Computed values

formula  case  theory  mean Sc-C bond length [Å]  shortest intermolecular C-H contact [Å]  shortest intermolecular H-H contact [Å]  shortest intermolecular C-C contact [Å]
solid Sc(C5HMe4)2(allyl) (C5HMe4 has SMILES Cc1c(C)c(C)[cH-]c1C)  molecular crystal, space group P21/c, Z = 4 in the primitive cell  rev-vdW-DF2  2.498  2.73  2.21  3.54